Ruddlesden-Popper Sr$_{5}$Ti$_{4}$O$_{13}$ supercell (2 f.u.) containing 1 K on the Sr sublattice and 1 Ta on the Ti sublattice, lowest-energy ordering found, relaxed to zero stress, SG C2, in-plane axes of the ideal Ruddlesden-Popper cell labeled a ≤ b; PBEsol on r²SCAN+rVV10 geometries (remark: not checked against measurements); mean Born effective charge Z*$_{aa}$ of O: -3.08 e; average O Born charge Z* parallel to b: -3.08 e; average dynamical effective charge of oxygen in the c direction: -2.78 e
reaction Sc(acac)3* → Sc(CH3C(O)CHC(CH2)O)(acac)2* + H* on Al/Sc-terminated Al3Sc(111) precovered with 6.9 H per nm², 2.03 nm² cell, acac: acetylacetonate; rev-vdW-DF2 (remark: this method missed its lab check on clean surfaces' barriers; the search may have missed a lower arrangement of the layer); E$_{a}$ from the adsorbed reactant: 0.98 eV; ΔE$_{TS}$ relative to the clean surface (gas-phase reference for both): 0.97 eV
amorphous In-Ga mixed oxide with a molar In-to-Ga ratio of 1:1, In atom (bonded to 5 O and 1 H; to 5 O without the defect; 2.02 Å from the defect) at interstitial H (charge -1; as H on metal; nearest metals In at 1.8 Å, In at 2.0 Å, Ga at 3.1 Å, Ga at 3.5 Å and Ga at 3.7 Å); r2SCAN (remark: such values missed their lab check, which had only other elements; a learned potential made the glass; usually not the lowest form at this charge); nuclear quadrupole interaction constant C_Q(¹¹⁵In): 222 MHz; electric field gradient asymmetry parameter: 0.78
amorphous In-Ga-Zn oxide (In:Ga:Zn = 3:1:2), O atom (bonded to 3 In and 1 Ga; to 2 In and 1 Ga without the defect; 2.79 Å from the defect) at interstitial H (charge -1; as a hydroxyl; nearest metals Ga at 2.3 Å, Zn at 2.5 Å, In at 2.6 Å, In at 2.8 Å and Zn at 2.8 Å); HSE06 on r²SCAN geometries (remark: such values missed their lab check; a learned potential made the glass; it may ionize in a larger cell; metals trap two of the electrons, and in HSE06 such forms are almost never as stable as charge +1); ¹⁷O quadrupolar coupling constant C_Q: -3.06 MHz
perovskite SrZrO3 with 2 Bi for Sr and 1 Sr vacancy in 8 formula units, lowest arrangement found, stress-free, space group Pm, pseudocubic axes a ≤ b ≤ c; LDA (remark: not checked against measurements; the cell is polar, so this may be a frozen ferroelectric's response; includes local shifts around the defects); P$_{ion}$ (formal charges): 10.6 μC/cm2
otherwise H-covered 3C-SiC(001)-2×1, reaction SiHCl(g) → SiHCl* (addition to dangling bonds; one Si atom bonds to the bare site) at a bare Si atom, a neighbouring Si bears H, 1.52 nm² cell; r²SCAN+rVV10 (remark: not checked against measurements); overall reaction energy, from the separated reactants to the product: -2.37 eV
amorphous 1:2:1 indium-gallium-zinc oxide, O atom (bonded to 2 Ga and 1 Zn; 3.44 Å from the defect) at interstitial H (charge -1; as a hydroxyl; nearest metals Zn at 2.5 Å, Zn at 2.5 Å, Ga at 2.6 Å, Ga at 2.6 Å and Ga at 2.9 Å); r2SCAN (remark: such values missed their lab check; a learned potential made the glass; metals trap two of the electrons, and in HSE06 such forms are almost never as stable as charge +1; includes a lasting rearrangement of the glass; the sign means little, as η is near 1); ¹⁷O quadrupolar coupling constant C_Q: -4.51 MHz; electric field gradient asymmetry parameter: 0.90
reaction Mo((CH3)3CN)2Cl2* + O* → Mo(CH3C(CH2)(CH3)N)((CH3)3CN)Cl2* + OH* on Mo(110) precovered with 9.1 O per nm², simulation cell of 1.75 nm² in the surface plane; harmonic transition-state theory on r²SCAN+rVV10//rev-vdW-DF2 (remark: the same calculation in rev-vdW-DF2 missed its lab check on clean surfaces' barriers; an adsorbed state may be short-lived; it may split as it lands; may be too fast, as any rise to the separated fragments isn't counted); log10 of the forward rate constant in site⁻¹ s⁻¹ at 200 °C and unit coverages: -5.1; log10 of the forward rate constant in site⁻¹ s⁻¹ at 300 °C and unit coverages: -2.2; log10 of the forward rate constant in site⁻¹ s⁻¹ at 400 °C and unit coverages: -0.1
hydrogen-terminated silicon (110) with one Si-H bond per top-layer atom, etch step (*Si)(*SiH)2Si• + PF5(g) → (*Si)(*SiH)2SiF + PF4(g) (the dangling bond taking F from PF5), periodic slab with a lateral area of 1.25 nm²; r²SCAN+rVV10 (remark: this method missed its lab check on barriers; semilocal DFT tends to lower or remove radicals' barriers); intrinsic activation barrier (referenced to the adsorbed reactants): 0.48 eV; transition-state energy relative to the separated reactants: 0.29 eV; reverse activation energy relative to the adsorbed products: 0.80 eV; overall activation energy (maximum energy rise from any state to any later state, desorption included): 0.48 eV
α-cristobalite SiO2(101) with 4.9 single silanols per nm², loss peak (mostly the O-H stretch of OH bonded to Si) in the infrared difference spectrum (after less before, reacting groups only, field normal to the surface, 20 cm-1 line width) of the step O-SiMe3* + Sn(NMe2)4 → O-Sn(NMe2)3* + SiMe3(NMe2) (earlier: SiMe3(NMe2) binds at O-H and loses NMe2 as HNMe2), 1.6 nm² cell; r²SCAN+rVV10 (remark: not checked against measurements; the product may have lower forms); lost infrared intensity, normalised to one cell and quoted for a single line of matching height: 29 km/mol
amorphous InGaZnO4, O atom (bonded to 1 In, 2 Ga and 1 Zn; 3.14 Å from the defect) at an O vacancy with one H 2.3 Å away (charge +1; as H on metal; the missing O was bonded to 1 In, 1 Ga and 2 Zn; the metals nearest to the vacant site are Ga at 2.0 Å, Zn at 2.2 Å, Zn at 2.4 Å, In at 3.0 Å and Ga at 3.1 Å); r2SCAN (remark: not checked against measurements; a learned potential made the glass; without the cell's charged background, about 0.2 eV higher per unit of positive charge; with the core hole its sign may differ); initial-state contribution to the O 1s binding energy shift from the average over O atoms in the defect-free film: 0.65 eV; initial-state O 1s core-level shift (CLS) from the same atom's binding energy in the pristine structure: 0.12 eV
reactant complex of the gas-phase reaction HfCpCl3 + Si(OH)3(Si(OH)3) → Hf(Si(OH)3)Cl3 + Si(OH)3(cyclo[CHCHCHCHCH]), singlet; second reactant: a molecular model of an oxygen vacancy, which is an Si-Si bond; surface modeled: silica; ωB97X-D3(BJ); S$_{rel}$ (298 K, 1 bar, separated reactants as zero): -231.8 J/(mol K); r(Hf-O) for the shorter additional inter-reactant bond: 2.32 Å; MBO(Hf–O) for the shorter additional inter-reactant bond: 0.40; length of the longer additional bond between the reactants (Hf-O): 2.34 Å; Mayer bond order of the longer additional Hf-O bond between the two reactants: 0.33; net charge of the first reactant fragment from Hirshfeld population analysis: -0.20 e
interstitial H near the interface of Si3N4 on GaN(1-100), 0.0 Å into the GaN from interface 2, bonded to 1 N at charge +1, bonded to 1 Si at charge -1; HSE06 (remark: one site in one model; one charge is only metastable; the defect moves or rebonds away from this site; the H stays a proton, with its electrons on the stack's own atoms; its depth differs with its charge; this method missed its lab check; includes rebonding); defect level above the GaN VBM for a change of charge from 0 to +1 with atoms frozen in the initial-state geometry: 2.16 eV; relaxation energy after the vertical transition from charge 0 to +1: 1.94 eV; mass-weighted distortion ΔQ (+1/0): 7.9 amu^½ Å
Ta (elemental tantalum) in Im-3m, fully relaxed (123)[-1-11] shear deformation; PBEsol (remark: past the first instability in r2SCAN); shear stress based on instantaneous area at a shear strain γ of 17.5%: 6.92 GPa; shear stress based on instantaneous area at a shear strain γ of 21%: 7.10 GPa; shear stress based on instantaneous area at a shear strain γ of 22.8%: 6.91 GPa; shear stress based on instantaneous area at a shear strain γ of 24.5%: 6.39 GPa
zircon-type hafnium(IV) silicate, $\mathrm{Fe_{Hf}}$, charge 0, spin 3, about C1 symmetry, nucleus: O with 1 Si at 1.63 Å, 1 Fe at 1.99 Å and 1 Hf at 2.23 Å, 1.99 Å from the atom with the most spin, mean of 2 alike; r²SCAN on HSE06 geometries (remark: the ground state is unsure; the sign means little, as η is near 1); e²qQ/h for ¹⁷O: 3.01 MHz
Ir-Al compound IrAl in Pm-3m, Cu diffusion via vacancies, substitutional on the Ir site, paired with V_Ir; r2SCAN; net Bader charge of the Cu atom in the transition state: -0.90 e; m_Cu at the TS: 0 μB; relaxation volume at the saddle point: 0.9 Å^3; minimum Cu-Al distance at the transition state: 2.32 Å; minimum Cu-Ir distance at the transition state: 2.72 Å